We ran r²SCAN on Hf6CN2 in P-31m and found that its E$_{form}$ is -1.2 eV/atom.
We ran HSE06 on CoBa$_{2}$TeO$_{6}$ in C2/m, no. 12 and found that its E$_{form}$ is -2.0 eV/atom.